Calculated properties

With DFT-PBEsol, we obtain for the band of the Si-H stretch of SiH bonded to three Si (one mode per cell) at the reacting site after the step Si-H* + HfBr4 → Si-HfBr3* + HBr on (2×1)-reconstructed Si(100) surface with each dimer atom capped by a single H (1.2 nm² supercell) (remark: not checked against measurements; the product may have lower forms; rough, from few k-points) an infrared band strength per cell, summed over the two in-plane axes of 24 km/mol.